## SnCrBeF₆ (#1)
HSE06 results
calculated band gap: 3.95 eV

## Au₃Sr₂ (#71)
r²SCAN results
remark: metallic, and in good metals electrons carry most of the heat
bulk over shear modulus: 2.81
longitudinal sound speed: 2.90 km/s
transverse sound speed: 1.42 km/s
mean sound speed: 1.60 km/s
Debye temperature: 160 K
minimum lattice thermal conductivity: 0.36 W/(m K)

## ordered TiIn₀.₇₅Al₀.₂₅ (#123)
r²SCAN results
field gradient Vzz (Al): -2.49 ×10²¹ V/m²
field gradient's asymmetry (Al): 0.04
quadrupole coupling size (Al): 8.81 MHz
highest NQR line (Al): 2.64 MHz

## Ni₉CaSr₂ (#166)
r²SCAN results
states at the Fermi level: 0.70 per eV per atom

## SnInCu₂S₄ (#121)
r²SCAN results
plasma frequency: 1.90 eV
rms Fermi velocity: 2.88 ×10⁵ m/s
resistivity times mean free path: 39.6 ×10⁻¹⁶ Ω m²
lowest plasma frequency: 1.32 eV
highest plasma frequency: 2.14 eV
resistivity times mean free path along best axis: 32.7 ×10⁻¹⁶ Ω m²

## Fr2MnSe2 (Ibam)
r2SCAN+rVV10 shifted to the HSE06 gap results
onset of direct absorption at 1 per μm: 2.96 eV
calculated onset above band gap: 0.29 eV
onset of direct absorption at 10 per μm: 3.58 eV
direct absorption at 589 nm: 0.00 per μm
efficiency of an ideal solar cell 0.5 μm thick by direct absorption: 4.5 %

## MgAl2I8 (C2/m)
r2SCAN+rVV10 results
field gradient Vzz (Mg): 0.64 ×10²¹ V/m²
field gradient's asymmetry (Mg): 0.02
quadrupole coupling size (Mg): 3.07 MHz
highest NQR line (Mg): 0.921 MHz
field gradient Vzz (Al): -1.03 ×10²¹ V/m²
field gradient's asymmetry (Al): 0.68

## Sn₂GaPt₉ (#123)
r²SCAN results
interband ε2 (0.5 eV): 14
interband ε2 (0.75 eV): 16
interband ε2 (1 eV): 22
interband ε2 (1.25 eV): 31
interband ε2 (1.5 eV): 32
interband ε2 (2 eV): 46

## TiICl₂ (#2)
r2SCAN+U+rVV10 shifted to the HSE06 gap results
refractive index at 589 nm (at 24° from c): 2.11
refractive index at 589 nm (at 12° from a): 2.18
refractive index at 589 nm (at 35° from b): 2.25

## RhSr₂BaO₆ (#14)
r²SCAN results
mean field temperature: 26 K
Curie Weiss temperature: -35 K
magnon bandwidth: 5.2 meV
fastest magnon speed: 4.1 km/s

## Y3CuZn2 (P4/mmm)
r²SCAN results
volume: 22.0 Å³ per atom

## CaTiN2 (Pmmn)
HSE06 results
calculated least direct gap: 1.84 eV
calculated band gap with spin-orbit coupling: 1.84 eV

## V₆SiC₃ (#11)
r²SCAN results
permittivity at 633 nm (ε1): -0.22
permittivity at 633 nm (ε2): 24

## AlLiNa₂Sb₂ (#72)
r2SCAN+rVV10 results
hole mass (along a): 0.38 m_e
hole mass (along c): 0.38 m_e
hole mass (along b): 1.6 m_e

## Fr2TlGaCl6 (Fm-3m)
r2SCAN+rVV10 results
field gradient Vzz (Fr): 0.00 ×10²¹ V/m²
field gradient Vzz (Tl): 0.00 ×10²¹ V/m²
field gradient Vzz (Ga): 0.00 ×10²¹ V/m²
field gradient Vzz (Cl): 13.7 ×10²¹ V/m²
field gradient's asymmetry (Cl): 0.00
quadrupole coupling size (Cl): 27.1 MHz

## TaMo3Se2S6 (Pmm2)
r2SCAN+rVV10 results
colour CIELAB (L*): 68
colour CIELAB (a*): -1
colour CIELAB (b*): -7
colour CIELAB (C*): 7

## CoTmCsS₃ (#63)
r2SCAN+rVV10 shifted to the HSE06 gap results
refractive index at long wavelengths: 2.20
electronic permittivity: 4.86
refractive index at 589 nm: 2.35
birefringence at long wavelengths: 0.234
birefringence at 589 nm: 0.364
onset of direct absorption at 1 per μm: 2.54 eV

## La3Zn2Ga (P4/mmm)
r²SCAN results
states at the Fermi level per eV per atom of its element (La 5d): 1.22
states at the Fermi level per eV per atom of its element (La 4f): 0.15
states at the Fermi level per eV per atom of its element (Zn 3d): 0.017
states at the Fermi level per eV per atom of its element (Ga 4s): 0.044
states at the Fermi level per eV per atom of its element (Ga 4p): 0.66

## Ba3NSe (C2/c)
HSE06 results
calculated band gap: 0.10 eV

## Ag₂SrAs₂ (#139)
r²SCAN results
elastic constant (C11): 109 GPa
elastic constant (C12): 28.0 GPa
elastic constant (C13): 57.6 GPa
elastic constant (C33): 99.2 GPa
elastic constant (C44): 8.0 GPa
elastic constant (C66): 17.7 GPa

## InAuBa₂ (#123)
r²SCAN results
resistivity times mean free path along worst axis: 23.6 ×10⁻¹⁶ Ω m²

## Ni₄Cu₃YO₁₂ (#204)
r2SCAN+U results
field gradient Vzz (Y): 0.00 ×10²¹ V/m²
field gradient Vzz (Cu): -12.0 ×10²¹ V/m²
field gradient's asymmetry (Cu): 0.28
quadrupole coupling size (Cu): 63.6 MHz
highest NQR line (Cu): 32.2 MHz
field gradient Vzz (Ni): -1.44 ×10²¹ V/m²

## BaSbF₇ (#2)
r²SCAN results
bulk modulus: 31 GPa

## AuAg₄Pd₄ (#139)
r²SCAN results
bulk modulus: 142 GPa